Simulation summary

| Formula | System | Method | Remark | Result |
|---|---|---|---|---|
| Ti(NH<sub>2</sub>)I(ads) → TiI(ads) + NH<sub>2</sub>(ads) on mixed-terminated (N/Ti) TiN(100) | - | rev-vdW-DF2 | this method puts whole depositions too far uphill | reaction energy with each species adsorbed separately 1.90 eV |
| V_O containing one H in amorphous In_1Ga_3Zn_2O_x | mean over sites | HISS + transition-state theory with r2SCAN prefactors | a learned potential made the glass; not checked against measurements | log10 k<sub>hop</sub>(100 °C) in s⁻¹, minimum-E<sub>a</sub> transfer of H from a metal cation to a lattice oxygen giving OH, charge state +1 -5.4; log10 k<sub>hop</sub>(250 °C) in s⁻¹, minimum-E<sub>a</sub> transfer of H from a metal cation to a lattice oxygen giving OH, charge state +1 -0.1; log10 k<sub>hop</sub>(400 °C) in s⁻¹, minimum-E<sub>a</sub> transfer of H from a metal cation to a lattice oxygen giving OH, charge state +1 2.9 |
| hydrogen ingress at the stepped (321) face of molybdenum | 1.8 H atoms/nm², from its most stable site up to 2.15 Å deep to that 2.15 to 4.3 Å deep | r2SCAN+rVV10 on rescaled rev-vdW-DF2 geometries | - | overall activation barrier E<sub>a</sub> (not ZPE-corrected) 0.23 eV |
| antipolar orthorhombic (Pbca) HfO2 with Cd on 3.12% of the cation sites and compensating vacancies on 1.56% of the O sites | stress-free, one quasi-random Hf31CdO63 cell | r2SCAN+rVV10 | not checked against measurements | pseudocubic short-axis length 4.992 Å; intermediate edge length of the pseudocubic cell 5.067 Å; largest of the three pseudocubic cell lengths 5.224 Å |
| Cu (111), bare | reaction HCOOH → O2CH* + H* (by O-H scission), 0.88 nm² cell | optB88-vdW//r2SCAN+rVV10 | r2SCAN+rVV10 missed its lab check on barriers | activation barrier from the adsorbed state 0.65 eV; apparent barrier (transition state vs. separated reactants) 0.20 eV |
| a free-standing (111) film of 5 cation layers cut from cubic P-43m HfO2 | with 2 × (O replaced by 2 F) on each face per 44 Å² cell | r2SCAN+rVV10 | not checked against measurements; the film left that phase as it relaxed, and what it became depends on the search | ⟨d<sub>M</sub>–O⟩ for surface μ_4-O 2.23 Å; average Bader charge on surface O atoms bonded to 4 cations -1.35 e |
| gas-phase dissociative ionization e⁻ + ZnEt2(NH3) → ZnEt2⁺ + NH3 + 2 e⁻ | - | PBE0-D3(BJ)//ωB97X-D3(BJ) | not checked against measurements | thermodynamic energy threshold E<sub>thr</sub> at 0 K 8.23 eV |
| SiOCH model surface of methylated a-SiO<sub>2</sub> (2.8 Si-CH<sub>3</sub>/nm², 1.4 OH/nm²) | reaction O-H* + Ru(chd)(CO)3 → O-Ru(CO)3(chd·H)* (Ru(chd)(CO)3 = tricarbonyl(1,3-cyclohexadiene)ruthenium) at a full inhibitor layer of acetic acid (bound by AcOH + OH* → C2H3O2* + H2O; 0.7 per nm²), 1.45 nm² cell | optB88-vdW//r2SCAN+rVV10 | not checked against measurements; one patch of a glass that a learned potential made; the slab may have a lower form | reaction energy with the products still adsorbed, referenced to the separated reactants 1.63 eV |
| hydroxylated monoclinic ZrO2(-111), with 4.5 bridging OH per nm² | O atom (in C5H9O2; bonded to C, and to Zr of the surface; accepting an H bond from O; one of 2 alike) of reacted tBuCOOH (split into C5H9O2 (on Zr) and H (on O)), coverage 0.75 per nm² | r2SCAN ΔSCF on r2SCAN+rVV10 geometries | its lab check passed, but had no case like this; other products may be lower | binding energy E<sub>b</sub> of the oxygen 1s level with respect to the vacuum level of the surface without adsorbates (calibrated to one measured line) 536.49 eV; O 1s binding energy shift relative to the substrate peak 1.83 eV; initial-state part of BE(O 1s) − BE(substrate O 1s) 0.79 eV; final-state term of ΔE<sub>B</sub>(O 1s) relative to the substrate peak 1.04 eV |
| a free-standing (100) film of 6 cation layers cut from polar orthorhombic (Pca21) Hf0.5Zr0.5O2 | polar axis c, Hf and Zr in alternate planes, with 2 HF taken up on each face per 26 Å² cell | one-shot HSE06 on r2SCAN+rVV10 orbitals and geometries | not checked against measurements; sensitive to the arrangement of H | ionisation potential shift relative to the clean slab (measured from the bulk valence band maximum, averaged over the two faces) -0.30 eV |
| β-Si<sub>3</sub>N<sub>4</sub>(0001) with 6.0 surface NH<sub>2</sub> and 6.0 surface NH species per square nanometre | reaction N-H* + GaEt3 → N-GaEt2* + C2H6 (first ligand exchange), 1.50 nm² cell | RPBE//r2SCAN+rVV10 | not checked against measurements | adsorption energy before reaction (negative if bound) 0.24 eV; net reaction energy including product desorption, from separated reactants to separated products -0.35 eV; reaction energy for the lowest-energy site found, between separated reactants and separated products 0.28 eV; energy of the adsorbed products relative to the separated reactants, before desorption -0.06 eV; E<sub>des</sub> of the gaseous product -0.29 eV |
| La-doped HfO<sub>2</sub>/SiO<sub>2</sub> dielectric stack on the (001) surface of silicon | O atom (bonded to 2 Hf at 2.00 to 2.07 Å and 1 La at 2.46 Å; 0.2 Å into the amorphous HfO2 from the SiO2/HfO2 interface nearest the channel's lower face) in a stack | HSE06 ΔSCF | atoms' shifts narrowly missed their lab check; one small model of the interface; includes this model's interface dipole | O 1s CLS (ref. mean BE inside a-SiO<sub>2</sub> on the upper channel surface) -2.27 eV |